Calculated properties

amorphous HfO$_2$ with 6.7 OH per 100 Å² of surface, reaction HfCl4 → HfCl3* + Cl* at a full inhibitor layer of benzoic acid (bound by PhCOOH + OH* → C7H5O2* + H2O; 5.0 per nm²), less one molecule per cell,, slab cell with a surface area of 1.19 nm² | optB88-vdW//r²SCAN+rVV10 (remark: not checked against measurements; one patch of a glass that a learned potential made; the top may be a constrained point on the way into the layer) | transition-state energy (relative to the separated reactants): 0.21 eV | shift of the transition-state energy by the inhibitor (inhibited less uninhibited surface, each at its best site): 2.21 eV
pristine Ru(0001), reaction Ru(EtCp)2 → C14H17Ru* + H* (by C-H scission; Ru(EtCp)2 = bis(ethylcyclopentadienyl)ruthenium) at a full inhibitor layer of benzoic acid (bound by PhCOOH → C7H5O2* + ½ H2; 1.9 per nm²), less one molecule per cell,, slab cell with a surface area of 1.57 nm² | r²SCAN+rVV10 (remark: not checked against measurements; an unconfirmed saddle; the inhibitors move aside, over an unknown barrier) | transition-state energy (relative to the separated reactants): -1.59 eV | activation barrier (from the adsorbed state): 0.94 eV | shift of the transition-state energy by the inhibitor (inhibited less uninhibited surface, each at its best site): 0.70 eV
pristine Cu(111), reaction [C4H9S]* + Hf(MeCp)2Me2 → Me* + [C4H9S]Hf(MeCp)2Me (Hf(MeCp)2Me2 = dimethylbis(methylcyclopentadienyl)hafnium) at a full inhibitor layer of butanethiol (bound by BuSH → C4H9S* + ½ H2; 6.1 per nm²), less one molecule per cell,, slab cell with a surface area of 1.48 nm² | r²SCAN+rVV10 (remark: not checked against measurements; an inhibitor lifts off the surface, over an unknown barrier; from a constrained structure, not a true saddle) | transition-state energy (relative to the separated reactants): 3.50 eV | activation barrier (from the adsorbed state): 4.17 eV
bare W(110), reaction [C8H17S]* + HfCp(NMe2)3 → NMe2* + [C8H17S]Hf(C5H5)(NMe2)2 (HfCp(NMe2)3 = (cyclopentadienyl)tris(dimethylamido)hafnium) at a full inhibitor layer of 1-octanethiol (bound by OctSH → C8H17S* + ½ H2; 6.1 per nm²), less one molecule per cell,, 1.48 nm² cell | optB88-vdW//r²SCAN+rVV10 (remark: not checked against measurements; an inhibitor lifts off the surface, over an unknown barrier; from a constrained structure, not a true saddle) | transition-state energy (relative to the separated reactants): 5.95 eV | activation barrier (from the adsorbed state): 6.76 eV
amorphous SiO$_2$ with 4.1 OH per 100 Å² of surface, reaction O-H* + ZrCp(NMe2)3 → O-Zr(C5H5)(NMe2)2* + HNMe2 (ZrCp(NMe2)3 = (cyclopentadienyl)tris(dimethylamido)zirconium) at a full inhibitor layer of (dimethylamino)trimethylsilane (bound by SiMe3(NMe2) + H* → SiC3H9* + C2H7N; 2.8 per nm²), less one molecule per cell,, slab cell with a surface area of 1.45 nm² | optB88-vdW//r²SCAN+rVV10 (remark: not checked against measurements; an unconfirmed saddle; one patch of a glass that a learned potential made; the slab has a lower form) | transition-state energy (relative to the separated reactants): -0.85 eV | activation barrier (from the adsorbed state): 0.19 eV